[r²SCAN] Ca2Al3Si4 (No. 36): crystallographic density D_x = 2.70 g cm⁻³
[r2SCAN+rVV10] UBi2 (No. 129): crystallographic density D_x = 12 g cm⁻³; vs experimental value: density = 12.38 g/cm³ (tetragonal)
[r2SCAN+rVV10] SrLaCuTe3 (No. 63) (remark: elastically unstable): crystallographic density D_x = 5.90 g cm⁻³
[r²SCAN] YRuF6 (No. 12): crystallographic density D_x = 3.78 g cm⁻³
[r²SCAN] CaIrF6 (C2/m): crystallographic density D_x = 4.33 g cm⁻³
[r²SCAN] AlTa(PO4)2(SO4) (Cc): crystallographic density D_x = 3.64 g cm⁻³
[r²SCAN] La2MgAg3 (No. 164): crystallographic density D_x = 6.91 g cm⁻³
[r2SCAN+rVV10] C15H19IN2O4S2 (No. 1): crystallographic density D_x = 1.81 g cm⁻³
[r²SCAN] Sr2AgIn3Ga4 (No. 115): crystallographic density D_x = 6.27 g cm⁻³
[r²SCAN] Ag2TiF6 (No. 136): crystallographic density D_x = 4.51 g cm⁻³
[r²SCAN] Ba4GaON3 (Pbca): crystallographic density D_x = 5.87 g cm⁻³
[r²SCAN] La2Ir3AgSb4 (No. 115): crystallographic density D_x = 10.7 g cm⁻³
[r2SCAN+rVV10] PdN2Se (No. 63) (remark: elastically unstable): crystallographic density D_x = 3.83 g cm⁻³
[r²SCAN] Nb5VW2 (No. 139): crystallographic density D_x = 10.8 g cm⁻³
[r²SCAN] Ag6Cu6Sb4SeS12 (No. 217): crystallographic density D_x = 5.32 g cm⁻³
[r²SCAN] Fe3Ru (Pmmn): crystallographic density D_x = 8.94 g cm⁻³